Simulation summary

Crystal  Space group  System  Method  Remark  Result
Rb₂ScGaBr₆  R3̄, rhombohedral  -  WC  without LO-TO splitting  highest zone-center phonon frequency 225 cm⁻¹
Pb₃Zn₂SeTe₄  R3m, rhombohedral  -  DFT-PBEsol  without LO-TO splitting  highest zone-center phonon frequency 193 cm⁻¹
Al4NP2Sb  P-4m2  -0.8% biaxial strain in the (110) plane  DFT-PBEsol  without LO-TO splitting  highest zone-center phonon frequency 474 cm⁻¹
Pb₂SnSTeSe  C2, monoclinic  -  rev-vdW-DF2  -  highest zone-centre vibration of the computed cell 168.3 cm⁻¹